| Formula | System | Functional | Remark | Relative energy ΔE of the reactant complex (free gas + empty glass = 0) [eV] |
|---|---|---|---|---|
| a-SiC:H (42 at.% H, Si40C44H60) | reaction Si-CH3 + HF → Si-F + CH4 of one molecule with one Si-CH3 bond, for cleavage of one typical Si–C bond of length 1.86 Å, Si center bound to 4 C, departing C bound to 3 H and 1 Si, angles at C of 107°, 113° and 114° to the bond | PBE0-D3(BJ) on r2SCAN+rVV10 geometries | not checked against measurements; the glass is a bond-switching model | -0.02 |
| amorphous phase of Si2N2O | reaction Si-O + NH3 → Si-NH2 + H-O of one molecule with one Si-O bond, at one 1.67 Å bond in a bridge with Si–O–Si angle 89°, chosen for an energetically low product, nearest neighbours 2 O and 2 N for the attacked Si and 2 Si for the leaving O | PBE0-D3(BJ) on r2SCAN+rVV10 geometries | not checked against measurements; a learned potential made the glass | 0.36 |
| hydrogenated amorphous SiCN with 39 atomic percent hydrogen (simulated as Si36N22C28H54) | reaction Si-H + NH3 → Si-NH2 + H2 of one molecule with one Si-H bond, at one 1.49 Å bond picked for a low product, with the attacked Si bonded to 1 H, 2 N and 1 C, and the leaving H to 1 Si | PBE0-D3(BJ) on r2SCAN+rVV10 geometries | not checked against measurements; the glass is a bond-switching model | -0.30 |
| fluorosilicate glass (SiOF) with 7 atomic percent fluorine (model composition Si36F8O68) | reaction Si-O + H2O → Si-OH + H-O of one molecule with one Si-O bond, one typical bond, r = 1.62 Å, θ(Si–O–Si) = 150°, nearest neighbors of attacked Si: 4 O, of leaving O: 2 Si | rev-vdW-DF2 on r2SCAN+rVV10 geometries | not checked against measurements; the glass is a bond-switching model | -0.41 |
| SiOCN (amorphous, 11 at% H, model formula Si40O40N18C10H14) | reaction Si-O + HF → Si-F + H-O of one molecule with one Si-O bond, one representative site, d(Si–O) = 1.62 Å, ∠Si–O–Si = 120°, attacked Si bound to 3 O + 1 N, leaving O to 2 Si | r2SCAN+rVV10 | not checked against measurements; the glass is a bond-switching model | -0.50 |
| porous OSG (SiCOH) with CH3/Si = 2/3 (Si27C18O45H54 cell) | reaction Si-CH3 + H2 → Si-H + CH4 of one molecule with one Si-CH3 bond, a single typical 1.83 Å bond between the attacked Si (bound to 3 O, 1 C) and the leaving C (bound to 3 H, 1 Si, angles to the bond 110°, 110°, 112°) | r2SCAN+rVV10 | not checked against measurements; the glass is a bond-switching model | -0.08 |
| phosphosilicate glass with one P to eight Si (modelled as Si32P4O74) | reaction Si-O + HF → Si-F + H-O of one molecule with one Si-O bond, at one 1.63 Å bond picked for a low product, with the attacked Si bonded to 4 O, and the leaving O to 2 Si at an angle of 156° to the bond | r2SCAN on r2SCAN+rVV10 geometries | not checked against measurements; the glass is a bond-switching model | 0.09 |
| SiO2 (amorphous, Si:OH = 6:1, model formula Si36O75H6) | reaction Si-OH + HF → Si-F + H2O of one molecule with one Si-OH bond, at a representative 1.61 Å Si–O bond, with the attacked Si coordinated by 4 O, and the leaving O by 1 H and 1 Si at 119° to that bond | rev-vdW-DF2 on r2SCAN+rVV10 geometries | not checked against measurements; the glass is a bond-switching model | -0.35 |
| amorphous phase of Si4O5N2 | reaction Si-O + H2O → Si-OH + H-O of one molecule with one Si-O bond, at one Si–O–Si linkage of 94°, 1.64 Å breaking bond selected for a low-energy saddle point, target Si bonded to 3 O and 1 N, leaving O to 2 Si | rev-vdW-DF2 on r2SCAN+rVV10 geometries | not checked against measurements; a learned potential made the glass | -0.51 |
| methylated silica glass (SiCOH) with equal numbers of methyl groups and Si atoms (simulation cell Si22C22O33H66) | reaction Si-O + H2 → Si-H + H-O of one molecule with one Si-O bond, one representative site, d(Si–O) = 1.64 Å, ∠Si–O–Si = 149°, attacked Si bound to 2 O + 2 C, leaving O to 2 Si | rev-vdW-DF2 on r2SCAN+rVV10 geometries | not checked against measurements; the glass is a bond-switching model | 0.04 |
| amorphous phase of Sc2O3 | reaction Sc-O + H2O → Sc-OH + H-O of one molecule with one Sc-O bond, one bond selected for low ETS, r = 2.02 Å, CN(attacked Sc) = 6 O, CN(leaving O) = 3 Sc, θ(Sc–O–Sc) = 98° and 123° relative to the bond | r2SCAN on r2SCAN+rVV10 geometries | not checked against measurements; a learned potential made the glass; other bonds change too; the search is unsure in glasses with a metal | 0.08 |
| B/P co-doped amorphous silica (3 B and 2 P per 14 Si, Si28B6P4O75 supercell) | reaction P-O + NH3 → P-NH2 + H-O of one molecule with one P-O bond, one 1.56 Å bond chosen for a low-energy saddle point, first coordination shell 4 O around the attacked P and 1 B + 1 P around the leaving O, whose bond angle is 110° | r2SCAN on r2SCAN+rVV10 geometries | not checked against measurements; the glass is a bond-switching model; other bonds change too; includes a lasting rearrangement of the glass | -0.03 |
| amorphous phase of ZrSiO4 | reaction Si-O + H2O → Si-OH + H-O of one molecule with one Si-O bond, at a representative 1.67 Å Si–O bond, with the attacked Si coordinated by 4 O, and the leaving O by 1 Si and 2 Zr at 126° and 129° to that bond | rev-vdW-DF2 on r2SCAN+rVV10 geometries | not checked against measurements; a learned potential made the glass; other bonds change too; the search is unsure in glasses with a metal | -0.88 |
| amorphous phase of SiO2 | reaction Si-O + HCl → Si-Cl + H-O of one molecule with one Si-O bond, one typical bond, r = 1.62 Å, θ(Si–O–Si) = 140°, nearest neighbors of attacked Si: 4 O, of leaving O: 2 Si | r2SCAN+rVV10 | not checked against measurements; a learned potential made the glass | -0.43 |
| amorphous Al2SiO5 | reaction Al-O + HF → Al-F + H-O of one molecule with one Al-O bond, at one 1.75 Å bond picked as typical, with the attacked Al bonded to 4 O, and the leaving O to 3 Al at angles of 93° and 146° to the bond | PBE0-D3(BJ) on r2SCAN+rVV10 geometries | not checked against measurements; a learned potential made the glass; the search is unsure in glasses with a metal | -0.53 |
| amorphous As2Se3 | reaction As-Se + H2O → As-OH + H-Se of one molecule with one As-Se bond, at one 2.52 Å bond picked for a low transition state, with the attacked As bonded to 3 Se, and the leaving Se to 2 As at an angle of 87° to the bond | rev-vdW-DF2 on r2SCAN+rVV10 geometries | not checked against measurements; a learned potential made the glass; includes a lasting rearrangement of the glass | -0.16 |